DFT results

DFT (PBE) predicts that NaOS2Ta [No. 123] (remark: doubtful: it includes the strain energy of another functional's geometry) has an energy of mixing from NaTaO3 and NaTaS3 in the Pm-3m structure of -28.48 meV/atom.
DFT (PBE) gives NaO2STa [No. 123] (remark: doubtful: it includes the strain energy of another functional's geometry) an energy of mixing from NaTaO3 and NaTaS3 in the Pm-3m structure of -10.22 meV/atom.